First-principles data

PtInSn in #216; r²SCAN+rVV10; bulk elastic modulus: 114 GPa
Mg2PtSi in #194; r2SCAN meta-GGA; bulk elastic modulus: 108 GPa
LaNb7O12 in #14; r2SCAN meta-GGA; bulk elastic modulus: 181 GPa
HgZnGa3As3Se2 in #8; r2SCAN meta-GGA; bulk elastic modulus: 65 GPa
Ca2ZnSi2O7 in #113; r2SCAN meta-GGA; bulk elastic modulus: 100 GPa
Ni29Ir2O32 in R-3m; r²SCAN+U; bulk elastic modulus: 205 GPa
CsCuHfS3 in #11; r2SCAN meta-GGA; bulk elastic modulus: 41 GPa